Calculated properties

Compound & Symmetry & Case & Theory & Remark & Result \\
\hline
ZrTa2C3 & P-3m1 & - & PBEsol & - & D(E) averaged from about 0.2 eV below to about 0.2 eV above EF 0.293 states/eV per atom \\
PdAu & P4/nmm & (100) surface, 8.6 Å film & r²SCAN & - & D(E) averaged from about 0.2 eV below to about 0.2 eV above EF 0.910 states/eV per atom \\
titanium niobium phosphide (TiNbP₂) & Imm2 & (100) slab, 6.6 Å film & PBEsol & - & D(E) averaged from about 0.2 eV below to about 0.2 eV above EF 0.994 states/eV per atom \\
hcp silver & P6₃/mmc & (0001) slab, 9.6 Å film & PW91 & - & D(E) averaged from about 0.2 eV below to about 0.2 eV above EF 0.299 states/eV per atom \\
NbSSe & R3m & sheet, 3 layers & PBE & - & D(E) averaged from about 0.2 eV below to about 0.2 eV above EF 0.889 states/eV per atom \\
FeB-type titanium monosilicide & - & (001) slab, 12.5 Å film & PBEsol & - & D(E) averaged from about 0.2 eV below to about 0.2 eV above EF 0.801 states/eV per atom \\
BC8 tin & - & - & r²SCAN & doubtful & D(E) averaged from about 0.2 eV below to about 0.2 eV above EF 0.263 states/eV per atom \\
Ag-Cu-Al compound AgCuAl₃ & P3m1 & (11-20) slab, 8.4 Å film & PBE+D3(BJ) & doubtful & D(E) averaged from about 0.2 eV below to about 0.2 eV above EF 0.254 states/eV per atom \\
CrTiN2 & P4/mmm & (110) surface, 4.2 Å film & PBEsol & - & D(E) averaged from about 0.2 eV below to about 0.2 eV above EF 0.515 states/eV per atom; electron spin polarization in an energy window around EF 16.94 %; largest on-site spin moment 1.903 μB \\
omega-titanium & - & (11-20) slab, 11.3 Å film & PBE & - & D(E) averaged from about 0.2 eV below to about 0.2 eV above EF 1.421 states/eV per atom \\
W-Pb compound WPb₂ & P6₂22 & (0001) slab, 5.1 Å film & PBE & - & D(E) averaged from about 0.2 eV below to about 0.2 eV above EF 1.044 states/eV per atom \\
CGe₄Si₅ & R3m & - & LDA & - & D(E) averaged from about 0.2 eV below to about 0.2 eV above EF 0.079 states/eV per atom \\